Computed values

crystal, space group, theory, volume [Å3/atom]
Bi₂CaMgRb₂, P4̄m2, vdW-DF3-opt2, 38.1